First-principles data

We ran r²SCAN on an O vacancy with added H near the interface of SiO2 on the polar faces of GaN (GaN(000-1)/a-SiO2, N face, interface 2, distance 1.4 Å into a-SiO2) (remark: one site in one model; a metastable level in HSE06; the passivant doesn't stay bonded at the defect; a nearby site is lower; a lower state of another sort isn't counted; includes a wider rearrangement of the stack; the same calculation in HSE06 missed its lab check) and found that its energy of the +3/+2 transition level relative to the valence-band edge of GaN is 2.01 eV. We ran r²SCAN on one extra Sb atom in hexagonal tungsten monocarbide in P-6m2 (occupying a C site after displacing its C atom) and found that its q_Bader(Sb) is -0.14 e, its magnetic moment on the Sb atom is 0 Bohr magnetons, its relaxation volume ΔV_rel is 26.8 Å3, its shortest antimony-tungsten distance is 2.44 Å and its shortest antimony-carbon distance is 2.81 Å. We ran r2SCAN+rVV10 on rev-vdW-DF2 geometries on an ordered monolayer of the phosphonic acid C6H7O3P (R-PO(OH)2 → RPO3H* + H*, R = phenyl, H* on a surface anion) on uncoated wurtzite-phase ZnO (10-10) (3.98 × 10¹⁴ molecules/cm², 2 per cell) (remark: not checked against measurements; protons moved, so the layer isn't quite the equation's product) and found that its monolayer formation energy per molecule from the uncoated substrate and the vapor (negative values favorable) is -3.51 eV. We ran r2SCAN+rVV10 on Zn0.67Mg0.33O with 4.17% cation-site Ge doping compensated by 4.17% cation-site vacancies in the layered-hexagonal (h-BN-type) phase, layers held planar (fully relaxed, single Zn28Mg16Ge2O48 SQS) (remark: not checked against measurements) and found that its lattice parameter a is 3.435 Å and its c lattice parameter is 4.315 Å.